Simulation summary

| compound | system | theory | remark | gallium-69 contact hyperfine constant [MHz] | b(⁶⁹Ga) (axial hf term, A∥ = a + 2b) [MHz] |
|---|---|---|---|---|---|
| hexagonal GaN | In_Ga–V_N pair, charge +2, spin 1/2, about Cs symmetry, nucleus: Ga with 3 N at 1.88 Å, 3.38 Å from the atom with the most spin | PBEsol on HSE06 geometries | the isotropic part lacks core polarization | -17.8 | 12.5 |
| monoclinic Ga2O3 | Be_Ga–H_i pair, charge +1, spin 1/2, on the Ga site with 4 O at a mean 1.84 Å, about C1 symmetry, nucleus: Ga with 4 O at 1.83 to 1.87 Å, 3.23 Å from the atom with the most spin | DD-PBE0 on HSE06 geometries | the isotropic part lacks core polarization | -25.3 | 0.54 |